First-principles data

C1 Fe2 Ge2 Ho2 in C2/m, #12 by r2SCAN meta-GGA (remark: 4f moments left out) → highest magnetic moment on any atom 2.04 μB, spontaneous magnetization 0.00 T, magnitude of the spin polarisation of the Fermi-level density of states 0.00 %, lowest energy among non-FM spin configurations, referenced to FM -169 meV per magnetic atom
Mo1 Se4 Tl2 in P21/c, #14 by r2SCAN meta-GGA → calculated minimum direct energy gap 1.42 eV
Cd1 Cu2 Se1 Sn1 Te3 in Cm, #8 by HSE06 hybrid DFT → calculated minimum direct energy gap 0.65 eV, calculated fundamental gap including spin–orbit effects 0.49 eV
F6 Nb1 Zn1 in Pnma, #62 by r2SCAN+rVV10 → atomic volume 11.4 Å³/atom
Fe7Ti4O18 in P3 by r2SCAN+U → calculated E_gap 0.92 eV
Ti2Mo3Al5 in R-3m by r2SCAN meta-GGA → mass density 5.60 g/cm^3, energy above the lowest-energy combination of other phases 147 meV atom⁻¹, cohesive energy of the solid 4.66 eV per atom, density of states at the Fermi energy 0.60 per eV per atom
Cu2 Mn1 in Pbcm, #57, compare: mixture by PBEsol against the same mixture relaxed again → ΔE vs. competing-phase mixture (PBEsol) 0.0 meV atom⁻¹
B2 Co5 Mn1 Sc2 in P4/mbm, #127 by r2SCAN meta-GGA → mass density 6.82 g/cm^3, cohesive energy of the solid 5.14 eV per atom, density of states at the Fermi energy 0.325 per eV per atom
NiSi(BO3)2 in R-3 by r2SCAN+U (remark: the magnetic order is undecided) → magnetic moment 0.20 μB/atom
B1 H4 Hg1 in P42/mnm, #136 by r2SCAN+rVV10 → formation energy from the elements 0.10 eV per atom
Fe2Ti8O19 in P-1 by r2SCAN+U → B0 217 GPa
Mg2 Pt1 Y1 in Cmcm, #63 by r2SCAN meta-GGA → shear modulus G 32 GPa, elastic modulus 84 GPa